Calculated properties

compound & space group & system & functional & result & measured \\
\hline
tetragonal CaB2C2 & I4/mcm & - & r2SCAN meta-GGA & mass per unit volume 2.70 g/cm³; energy above the convex hull of competing phases -71 meV/atom; E_coh 6.37 eV per atom & - \\
Ta3V2WSi & Cmm2 & - & r2SCAN meta-GGA & mass per unit volume 13.06 g/cm³; E_coh 6.79 eV per atom; electronic DOS g(EF) 0.95 per eV per atom & - \\
Ta2Fe3Co & P63/mmc & - & DFT (PBE) & mass per unit volume 12.61 g/cm³; energy above the convex hull of competing phases 4 meV/atom; E_coh 6.23 eV per atom; electronic DOS g(EF) 1.32 per eV per atom & - \\
rhombohedral AgNiAsO4 & R-3 & - & r2SCAN meta-GGA & mass per unit volume 5.39 g/cm³; E_coh 4.18 eV per atom & - \\
hexagonal CsNiF4 & P-62m & - & r2SCAN+U & mass per unit volume 4.52 g/cm³; energy above the convex hull of competing phases 59 meV/atom & - \\
monoclinic Li3Ni2RuO6 & C2 & - & r2SCAN+U & mass per unit volume 5.22 g/cm³ & - \\
rhombohedral Zr2TiNb6Cu & R-3m & - & r2SCAN meta-GGA & mass per unit volume 7.72 g/cm³; E_coh 5.78 eV per atom; electronic DOS g(EF) 1.142 per eV per atom & - \\
trigonal RaMg2As2 & P-3m1 & - & r2SCAN meta-GGA & mass per unit volume 5.01 g/cm³; energy above the convex hull of competing phases -106 meV/atom; E_coh 3.21 eV per atom & - \\
orthorhombic U5O13 & Pbam & - & r2SCAN+U & mass per unit volume 8.34 g/cm³ & U5O13 (orthorhombic): density = 8.38 g/cm³ \\
chalcopyrite TlCuS2 & - & - & r2SCAN+rVV10 & mass per unit volume 6.28 g/cm³; energy above the convex hull of competing phases 3 meV/atom; E_coh 3.47 eV per atom; electronic DOS g(EF) 0.02 per eV per atom & density = 6.32 g/cm³ (chalcopyrite) \\
B2 InTe & - & - & r2SCAN meta-GGA & mass per unit volume 7.01 g/cm³; E_coh 2.44 eV per atom; electronic DOS g(EF) 0.59 per eV per atom & InTe (I4/mcm): density = 6.29 g/cm³ (298 K) \\
monoclinic Cs2Ba2U2O9 & C2 & no spin & r2SCAN meta-GGA & mass per unit volume 6.90 g/cm³; E_coh 5.88 eV per atom & - \\
tetragonal CaBeF4 & I41/a & - & DFT (PBE) & mass per unit volume 3.06 g/cm³; energy above the convex hull of competing phases 3 meV/atom; E_coh 5.30 eV per atom & - \\
hexagonal LaNi3Be2 & P6/mmm & - & r2SCAN meta-GGA & mass per unit volume 7.12 g/cm³; E_coh 4.59 eV per atom; electronic DOS g(EF) 0.40 per eV per atom & - \\
triclinic (H3O)HSO4 & P-1 & - & r2SCAN meta-GGA & mass per unit volume 1.96 g/cm³; energy above the convex hull of competing phases 10 meV/atom; E_coh 3.82 eV per atom & - \\
413 MAX phase AlTi4N3 & - & - & r2SCAN meta-GGA & mass per unit volume 4.81 g/cm³; energy above the convex hull of competing phases -23 meV/atom; E_coh 6.23 eV per atom; electronic DOS g(EF) 0.15 per eV per atom & density = 4.6 g/cm³ (polycrystal, less than 1 vol% TiN) \\